{"compound": "aqueous cleavage of the Si-O bond of Si(C2H5)(OH)2-OSiH3 (a cluster model of a low-k film or a silane's monolayer) by water (helped by H3PO4)", "system": "1 M etchant, 3 more waters treated explicitly, associative channel, distinct from the lowest-lying path found", "method": "ωB97M-V/SMD//B3LYP-D4", "remark": "this method missed its lab check", "Gibbs free energy barrier at 25 °C (largest rise from the reactants or any preceding minimum) [kJ/mol]": 101.5}
{"compound": "amorphous SiO2 with 4.1 OH/nm²", "system": "reaction O-[C5H13O2Si]* + HfI4 → O-HfI3* + [C5H13O2Si]I at a full inhibitor layer of trimethoxy(propyl)silane (bound by Si(nPr)(OMe)3 + H* → SiC5H13O2* + CH4O; 2.8 per nm²), less one molecule per cell,, surface cell area 1.45 nm²", "method": "rev-vdW-DF2//r²SCAN+rVV10", "remark": "not checked against measurements; one patch of a glass that a learned potential made; the slab has a lower form", "ΔE‡ relative to the separated reactants [eV]": 0.98, "Ea from the adsorbed state [eV]": 2.08, "reaction energy before product desorption, relative to the separated reactants [eV]": -0.08, "ΔEr for non-interacting reactants going to non-interacting products [eV]": 0.46}
{"compound": "gas-phase dissociative ionization e⁻ + TeH(SiMe3) → TeH + SiMe3⁺ + 2 e⁻", "method": "PBE0-D3(BJ)//ωB97X-D3(BJ)", "remark": "not checked against measurements", "thermodynamic energy threshold E_thr at 0 K [eV]": 9.13}
{"compound": "bare (100)-oriented silicon surface with asymmetric dimers in a primitive (2×2) pattern", "system": "N atom (bonded to 2 C and Zr; one of 2 alike) of intact adsorbed Zr(NMe2)4, coverage 0.85 × 10¹⁴ cm⁻²", "method": "PBEsol ΔSCF on r²SCAN+rVV10 geometries", "remark": "not checked against measurements", "change in N 1s binding energy from that of N bonded to 2 C and Zr in tetrakis(dimethylamino)zirconium vapour [eV]": 0.14}